DFT results

| Crystal | Functional | Remark | Result |
|---|---|---|---|
| amorphous Y68Hf32 oxide | r2SCAN+rVV10 | a learned potential made the glass | mass density (ρ) 6.565 g/cc; modulus of elasticity in tension 121.006 GPa; average cation coordination number 6.310; bond length (mean) 2.237 angstrom; energy of formation -3.812 eV/atom |
| glassy Sb23Se39Te38 | r2SCAN+rVV10 | a learned potential made the glass | mass density (ρ) 5.42 g/cc |
| melt-quenched amorphous Co70Hf18Al12 | r²SCAN | a learned potential made the glass | mass density (ρ) 9.80 g/cc |
| amorphous Ge25Se60Te15 | r2SCAN+rVV10 | a learned potential made the glass | mass density (ρ) 4.40 g/cc |
| glassy 62HfO2–20.7ZrO2–8.7Sc2O3–8.7TiO2 (mol%) | r2SCAN+rVV10 | a learned potential made the glass | mass density (ρ) 7.521 g/cc; modulus of elasticity in tension 144.272 GPa; average cation coordination number 6.377; bond length (mean) 2.104 angstrom; energy of formation -3.692 eV/atom |
| glassy 67ZnO-23.1SnO2-9.9In2O3 (mol%) | r2SCAN+rVV10 | a learned potential made the glass | mass density (ρ) 6.163 g/cc; modulus of elasticity in tension 107.690 GPa; average cation coordination number 4.844; bond length (mean) 2.048 angstrom; energy of formation -1.656 eV/atom |
| glassy La0.95Sc0.05O1.11N0.26 | r2SCAN+rVV10 | a learned potential made the glass | mass density (ρ) 5.974 g/cc; modulus of elasticity in tension 73.025 GPa; average cation coordination number 5.756; bond length (mean) 2.442 angstrom; energy of formation -3.153 eV/atom |
| amorphous Ti58Nb23Bi14Si5 oxide | r2SCAN+rVV10 | a learned potential made the glass | mass density (ρ) 4.858 g/cc; modulus of elasticity in tension 92.792 GPa; average cation coordination number 5.617; bond length (mean) 2.000 angstrom; energy of formation -2.949 eV/atom |